Simulation summary

With r2SCAN+rVV10, we obtain for C12H20AuN3Se [P-1, #2] an electrons per atom (filled shells, C 2p) of 2.9, a band centre from the valence band top (filled shells, C 2p) of -4.58 eV, an electrons per atom (filled shells, Se 4p) of 4.3 and a band centre from the valence band top (filled shells, Se 4p) of -2.14 eV.